Pt2Si in I4/mmm, 0.2 at.% excess Pt
functional: RPBE + transition-state theory with r2SCAN vibrations
remark: the same calculation in r2SCAN missed its lab check on diffusion in compounds; a lower path may exist
activation energy for net-transport (non-tracer) diffusion of whole formula units along the c axis at 300 °C: 2.82 eV
base-10 logarithm of the formula-unit diffusion coefficient for net, non-tracer transport parallel to c, in cm²/s, at 100 °C: -39.2
base-10 logarithm of the formula-unit diffusion coefficient for net, non-tracer transport parallel to c, in cm²/s, at 300 °C: -26.0
base-10 logarithm of the formula-unit diffusion coefficient for net, non-tracer transport parallel to c, in cm²/s, at 400 °C: -22.3

reaction Pt(CH3)3(Cp)* → Pt(cyclo[CCHCHCHCH])(CH3)3* + H* on Si-terminated PtSi(011) (axes b < a < c)
functional: rev-vdW-DF2
remark: this method puts whole depositions too far uphill
reaction energy with each species adsorbed separately: -1.56 eV

amorphous Si$_{3}$N$_{4}$ surface with 4.3 NH$_{2}$ nm⁻² and 4.3 NH nm⁻², reaction [C2H3O2]* + Ru(cymene)(chd) → [C2H3O2]Ru(cymene)* + chd (Ru(cymene)(chd) = (1,3-cyclohexadiene)(p-cymene)ruthenium) at a full inhibitor layer of acetic acid (bound by AcOH + NH2* → C2H3O2* + NH3; 4.3 per nm²), less one molecule per cell,, simulation cell cross-section 1.16 nm²
functional: ωB97M-V//r2SCAN+rVV10
remark: not checked against measurements; its edge-sharing tetrahedra may be unusually reactive; one patch of a glass that a learned potential made; the slab has a lower form
ΔE, separated reactants → separated products: 1.24 eV

Si(100)-(2×1), with one NH2 and one H on each dimer, and every NH2 on the same side of the row, band of the Hf-Cl stretch of Cl bonded to Hf (mixed with the motion of the slab's own bonds; the higher in wavenumber of 2 such; one mode per cell) at the reacting site after the step N-H* + HfCl4 → N-HfCl3* + HCl, 1.2 nm² cell
functional: DFT-PBEsol
remark: not checked against measurements; the product may have lower forms; less sure, as it couples to atoms that were held
out-of-plane IR intensity per cell: 33 km/mol

gas-phase reaction Cr(C6H6)2 → Cr(C6H6) + C6H6
functional: CCSD(T)//PBE0-D3(BJ)
remark: not checked against measurements
bond dissociation energy at 298 K (as an enthalpy): 334.8 kJ/mol

zincblende Si$_{0.5}$Ge$_{0.5}$, Nb replacing Si, ordered-alloy cell, N↑ − N↓ equivalent to 0 μB with defect charge +1 and 1 μB with defect charge 0
functional: DFT-r2SCAN
remark: one charge would lose its carrier to a band; such values missed their lab check
ΔE$_{rel}$ at q = +1, initial geometry q = 0: 0.15 eV
ΔE$_{rel}$ at q = 0, initial geometry q = +1: 0.41 eV

tungsten on the gallium site with added hydrogen near the interface of a-SiO$_{2}$ on a-InGaZnO$_{4}$, 2.7 Å from interface 1 on the amorphous InGaZnO$_{4}$ side
functional: DFT-HSE06
remark: one site in one model; includes a wider rearrangement of the stack; an unsure charge correction; the passivant doesn't stay bonded at the defect; its depth differs with its charge; not checked against measurements
binding energy of H relative to interstitial H at 6.0 Å into the amorphous InGaZnO$_{4}$, positive for bound, E$_{F}$ at the a-InGaZnO$_{4}$ VBM: -0.12 eV
H binding energy relative to interstitial H 6.0 Å into a-InGaZnO$_{4}$, positive if bound, E$_{F}$ at midgap of a-InGaZnO$_{4}$: -0.12 eV
E$_{b}$ (positive if bound) vs. interstitial H 6.0 Å into amorphous InGaZnO$_{4}$, E$_{F}$ at the conduction band minimum of amorphous InGaZnO$_{4}$: -0.12 eV

gas-phase ion-pair formation e⁻ + InH(OMe)2 → In(OMe)2⁺ + H⁻ + e⁻
functional: r2SCAN-D4//ωB97X-D3(BJ)
remark: not checked against measurements
thermodynamic energy threshold E$_{thr}$ at 0 K: 9.51 eV

gas-phase reaction Ti(N(CH3)2)4 + C6H5OH → Ti(OC6H5)(N(CH3)2)3 + HN(CH3)2, second reactant: a molecular model of a phenolic hydroxyl; surface modeled: an oxidised carbon mask, or a resist
functional: transition-state theory with Eckart tunneling on r2SCAN-D4//ωB97X-D3(BJ)
remark: not checked against measurements; overstated, as the saddle lies below the reactants
log₁₀[k$_{∞}$(100 °C)/(cm³ molec⁻¹ s⁻¹)]: -12.8
log₁₀[k$_{∞}$(200 °C)/(cm³ molec⁻¹ s⁻¹)]: -13.5
log₁₀[k$_{∞}$(300 °C)/(cm³ molec⁻¹ s⁻¹)]: -14.0
log₁₀[k$_{∞}$(400 °C)/(cm³ molec⁻¹ s⁻¹)]: -14.3

clean W(110), WCl5 adsorbed on a full inhibitor layer of aniline (bound by aniline → C6H6N* + ½ H2; 2.0 per nm²), less one molecule per cell,, simulation cell cross-section 1.48 nm²
functional: rev-vdW-DF2//r2SCAN+rVV10
remark: not checked against measurements
adsorption energy for molecular (undissociated) adsorption, negative if favourable: -6.07 eV

AlN in P63mc, recoiling N atom, wurtzite structure, bonded to 4 Al, 192-atom cell at 0 K, kicked along [-0.79 -0.21 1 -0.34], 40° from pointing at a bonded neighbour, on a line that passes 1.2 Å from the Al atom 1.5 Å ahead
functional: r2SCAN molecular dynamics
peak kinetic energy of any non-PKA atom (11.9 eV recoil): 1.9 eV
peak kinetic energy of any non-PKA atom (14.3 eV recoil): 2.2 eV
peak kinetic energy of any non-PKA atom (17.2 eV recoil): 2.4 eV
peak kinetic energy of any non-PKA atom (20.6 eV recoil): 2.7 eV
peak kinetic energy of any non-PKA atom (24.8 eV recoil): 3.0 eV
peak kinetic energy of any non-PKA atom (27.1 eV recoil): 3.9 eV

wet-etch step in which aqueous OH⁻ breaks the Si-N bond of the SiCN cluster model Si(NH$_{2}$)$_{3}$-N(CH$_{3}$)SiH$_{3}$, 3 extra explicit H2O, [etchant] = 1 M, associative pathway
functional: ωB97M-V/SMD//B3LYP-D4
remark: this method missed its lab check
reactant complex (RC) electronic energy relative to infinitely separated reactants: -37.1 kJ/mol
electronic energy of TS1 (Si–O bond formation) relative to the isolated reactants: -5.6 kJ/mol
electronic energy change from the separated reactants to the first intermediate (adduct): -43.2 kJ/mol
electronic energy of TS2 (H transfer) relative to the separated reactants: -32.1 kJ/mol
electronic energy of the second reaction intermediate (adduct) measured from the reactants at infinite separation: -60.9 kJ/mol
electronic energy of TS3 (H transfer) relative to the separated reactants: -18.7 kJ/mol